Simulation summary

bixbyite In2O3 (Ia-3), Mg on In's site, charge 0, spin 1/2, on the In site with 6 O at a mean 2.19 Å, about C2 symmetry, nucleus: In with 6 O at 2.12 to 2.24 Å, 4.45 Å from the atom with the most spin, mean of 2 alike
functional: hybrid DFT (HSE06)
remark: a lower, rearranged state exists; the isotropic part lacks core polarization
smallest-magnitude principal value of the ¹¹⁵In hyperfine tensor: -8.20 MHz
intermediate-magnitude principal value of the ¹¹⁵In hyperfine tensor: -8.65 MHz
largest-magnitude principal value of the ¹¹⁵In hyperfine tensor: -8.83 MHz